{"formula": "Na2TlBi", "sg": "Fm-3m", "xc": "r²SCAN", "formation energy [eV per atom]": -0.38}
{"formula": "NaWO3", "sg": "Im-3", "xc": "r²SCAN", "net spin moment [μB/atom]": 0.00}
{"formula": "Mg2BC", "sg": "P6_3/mmc, #194", "xc": "r²SCAN", "volume per atom [Å³/atom]": 11.6}
{"formula": "ScHO", "sg": "F-43m, #216", "xc": "r²SCAN+rVV10", "density [g/cm^3]": 3.54, "energy above the convex hull of competing phases [meV per atom]": 24, "crystal binding energy relative to isolated atoms [eV per atom]": 5.56}
{"formula": "MgC2O4", "sg": "P2_1/c, #14", "xc": "HSE06", "net spin moment [μB/atom]": 0.00}
{"formula": "LaCuZnP2", "sg": "P3m1, #156", "xc": "GGA-PBE", "density [g/cm^3]": 5.61, "energy above the convex hull of competing phases [meV per atom]": -34, "crystal binding energy relative to isolated atoms [eV per atom]": 3.97}
{"formula": "Lu2Fe2Ge2C", "sg": "C2/m", "xc": "r²SCAN", "net transport spin polarization along the majority-spin direction [%]": 0.0, "smallest principal value of the plasma frequency tensor [eV]": 1.58, "largest principal value of the plasma frequency tensor [eV]": 2.89, "resistivity × mean free path (ρλ) [10⁻¹⁶ Ω m²]": 28.4, "ρ_0λ along the optimal transport axis [10⁻¹⁶ Ω m²]": 18.4, "ρλ along the worst axis [10⁻¹⁶ Ω m²]": 51.0}
{"formula": "LiOCN", "sg": "R3m, #160", "xc": "r²SCAN", "static k value": 7.8}